Calculated properties

At the r2SCAN level, an O atom (bonded to 1 In, 1 Ga and 2 Zn; 2.94 Å from the defect) at an O vacancy holding one H (charge -1; as H on metal; the missing O was bonded to 1 Ga and 2 Zn; nearest metals Zn at 1.6 Å, Ga at 1.7 Å, Zn at 2.1 Å, Zn at 2.8 Å and Zn at 3.7 Å) in amorphous InGaZnO4 of low density (5.24 g/cm³) (remark: not checked against measurements; a learned potential made the glass; it may ionize in a larger cell; metals trap two of the electrons, and in HSE06 such forms are almost never as stable as charge +1; without the cell's charged background, about 0.2 eV higher per unit of positive charge; with the core hole its sign may differ) shows an initial-state O 1s binding-energy shift (relative to its element's mean in the defect-free film) of 0.16 eV and an initial-state O 1s binding-energy shift (relative to the same atom without the defect) of -0.26 eV.